DFT results

compound  space group  case  lab value  functional  remark  result
SrRe2N4  Cmm2  -  -  r²SCAN with spin-orbit coupling  -  spin splitting at the valence edge in r2SCAN 0.000 meV; Rashba coefficient of the valence edge in r2SCAN 0.01 eV Å; spin splitting at the conduction edge in r2SCAN 4 meV; valley splitting of the valence edge in r2SCAN 0.000 meV
Ba2Ir3Cd  R-3m  -  -  DFT-r2SCAN  -  volume 22 Å³/atom
YCu3Te3  R-3  -  YCu3Te3 (trigonal, P-3): band gap 0.72 eV (thermal gap from conductivity)  DFT-HSE06  -  calculated least direct gap 1.76 eV
MnNiGe  P-62m  -  -  DFT-PBE  -  energy of formation -0.2 eV/atom
Zr2TiSe6  P-3m1  -  -  r²SCAN+D4  -  volume 25 Å³/atom
BeB7  Ima2  -  -  diffusion Monte Carlo on cohesion (with LDA's fixed nodes)  -  cohesive energy by diffusion Monte Carlo 5.73 eV per atom
Li2YScSe4  R-3m  -  -  DFT-HSE06  -  energy of formation -1.8 eV/atom
Cs2LiLaSb2  Ibam  -  -  DFT-r2SCAN  -  net moment 0.0 μB/atom
BaAlPbH  P3m1  -  -  DFT-HSE06  -  volume 25 Å³/atom
scacchite (manganese chloride)  R-3m  element: Mn  -  PBEsol+U+V (U and V by linear response)  -  largest moment of an atom by PBEsol+U+V 4.52 μB
EuI2  Pnma  -  -  r²SCAN+rVV10  -  calculated least direct gap 1.23 eV
Mn5ZrSi8O24  P2  -  -  r²SCAN+U+rVV10  -  volume 11 Å³/atom
LaMgBi  I4/mmm  -  -  r²SCAN+rVV10  -  net moment 0.0 μB/atom
Ba2ScAlTe2Se3  Cmc2_1  -  -  HSE06, on r²SCAN+rVV10's cells  -  slope of the HSE06 band gap with pressure -57 meV per GPa; HSE06 gap's slope with the logarithm of the volume 1.79 eV
Y2Ni2Sn  P4/mbm  -  -  DFT-r2SCAN  -  volume 20 Å³/atom
Ruddlesden–Popper Sr3V2O7  -  -  -  r²SCAN+U  -  largest atomic moment 0.75 μB; magnetisation 0.00 T; lead of parallel spins over the best other order -35 meV per magnetic atom
Ti4H5  P-43m  -  -  DFT-r2SCAN  -  energy of formation -0.4 eV/atom
PbB2O3F2  P-3  -  -  r²SCAN+rVV10  -  energy of formation -2.6 eV/atom
PmMg14SnBi9  P-1  -  -  DFT-r2SCAN  -  density 5.34 g/cm³; energy above competing phases 46 meV/atom
HgTaBr7  P1  -  -  r²SCAN+D4  -  volume 34 Å³/atom
NaMnSbO3  P-1  double counting: following, kelvin: 600  -  PBEsol+DMFT at 600 K, paramagnetic  -  gap of the paramagnet by DMFT 3.2 eV; paramagnet's largest lasting local moment along one axis by DMFT 4.8 μB; largest instantaneous local moment along one axis by DMFT 4.84 μB
Ca2PN3  Cmce  -  -  G₀W₀@r²SCAN, before the exciton  -  calculated band gap by G0W0, before the exciton 4.59 eV
CsScSn2S6  P6_3/mcm  -  -  DFT-PBE  -  density 3.20 g/cm³; energy above competing phases -25 meV/atom; cohesive energy 3.93 eV/atom
CaCd2As2  P-3m1  -  -  DFT-HSE06  -  net moment 0.0 μB/atom
LiAlSiI4Br4  P213  -  -  DFT-HSE06  -  calculated least direct gap 3.82 eV
FeSn2  I4/mcm  -  -  DFT-PBE  -  calculated band gap 0.0 eV
Mo4O9  P3m1  -  -  DFT-HSE06  -  calculated least direct gap 2.17 eV
K2AgF6  C2/m  -  -  DFT-r2SCAN  -  largest atomic moment 0.37 μB; magnetisation 0.00 T; lead of parallel spins over the best other order -3 meV per magnetic atom
SrMg2N2  P-3m1  -  -  HSEsol  -  energy of formation -0.8 eV/atom
WMoF6  P2/c  -  -  r²SCAN+U  -  largest atomic moment 1.75 μB; magnetisation 0.00 T; lead of parallel spins over the best other order -12 meV per magnetic atom
Gd3HCO2  R-3m  -  -  DFT-r2SCAN  the magnetic order is undecided  net moment 0.0 μB/atom
VF2  Pbcn  -  -  r²SCAN+U  -  largest atomic moment 2.28 μB; magnetisation 0.00 T; lead of parallel spins over the best other order -8 meV per magnetic atom